formula, space group, system, theory, result
LiAsF₆, "R3̄, No. 148", lattice fixed to that of LiPF₆, GGA-PBEsol, mean distance to the nearest neighbour 1.784 Å; mean distance from the As site to its 6 nearest neighbours 1.755 Å
Hf2Ge, I4/mcm, "+2.4% biaxial strain in the (001) plane, other dimensions held", GGA-PBEsol, mean distance to the nearest neighbour 2.779 Å; shortest distance from Ge to its first shell of neighbours 2.622 Å; longest distance from Ge to its first shell of neighbours 2.858 Å
ScH2, Fm-3m, on the lattice of TiH2, GGA-PBEsol, mean distance to the nearest neighbour 1.895 Å; mean distance from the Sc site to its 8 nearest neighbours 1.895 Å
AlScN₂, "R3̄m, No. 166", applied [0001]–[112̄0] shear of +3.38%, GGA-PBEsol, mean distance to the nearest neighbour 2.078 Å; shortest distance from Sc to its first shell of neighbours 2.165 Å; longest distance from Sc to its first shell of neighbours 2.213 Å
rock-salt PbTe, -, "biaxially strained by +1.5% in the (001) plane, cell otherwise fixed", GGA-PBEsol, mean distance to the nearest neighbour 3.222 Å; shortest distance from Te to its first shell of neighbours 3.222 Å; longest distance from Te to its first shell of neighbours 3.270 Å
Cu₂RuNi, "I4/mmm, No. 139", lattice fixed to that of NiAgCu₂, GGA-PBEsol, mean distance to the nearest neighbour 2.580 Å; mean distance from the Ru site to its 12 nearest neighbours 2.598 Å
zinc-blende InP, F-43m, "+2.4% uniaxial strain along [111], other dimensions held", GGA-PBEsol, mean distance to the nearest neighbour 2.562 Å; shortest distance from In to its first shell of neighbours 2.562 Å; longest distance from In to its first shell of neighbours 2.583 Å
fluorite-type Al₂Pt, "Fm3̄m, No. 225", "biaxially strained by +2.4% in the (110) plane, cell otherwise fixed", GGA-PBEsol, mean distance to the nearest neighbour 2.586 Å; shortest distance from Pt to its first shell of neighbours 2.586 Å; longest distance from Pt to its first shell of neighbours 2.603 Å
antifluorite Li₂S, "Fm3̄m, No. 225", applied [110]–[001] shear of +4.5%, GGA-PBEsol, mean distance to the nearest neighbour 2.412 Å; shortest distance from Li to its first shell of neighbours 2.412 Å; longest distance from Li to its first shell of neighbours 2.490 Å
PbCd₂S₃, "I4̄m2, No. 119", lattice fixed to that of Cd₂HgS₃, GGA-PBEsol, mean distance to the nearest neighbour 2.495 Å; mean distance from the Pb site to its 4 nearest neighbours 2.715 Å
Al₂InScN₄, "P4mm, No. 99", lattice fixed to that of ScGaAl₂N₄, GGA-PBEsol, mean distance to the nearest neighbour 1.976 Å; mean distance from the In site to its 6 nearest neighbours 2.163 Å
cubic perovskite TaKO₃, -, "uniaxially strained by -4.5% along [001], zero transverse strain", r²SCAN, mean distance to the nearest neighbour 2.115 Å; shortest distance from O to its first shell of neighbours 1.908 Å; longest distance from O to its first shell of neighbours 1.998 Å